With GGA-PBE, we obtain for BiNaTe$_{2}$ [P3m1] a formation energy from the elements of -0.41 eV per atom.
Calculations on SrSeS [Cmmm] (1 + 1 superlattice) with r²SCAN yield a hole effective mass (harmonic mean over directions) of 0.817 mₑ.
With DFT-LDA, we obtain for a sheet of CoCl2 (two layers, parallel, Cl over a deeper Cl) a net magnetization of 1.00 μB per atom.
With DFT-LDA, we obtain for a sheet of S$_{2}$Ta a mean density of states in a window of roughly ±0.2 eV centred on E$_{F}$ of 0.706 states/eV per atom.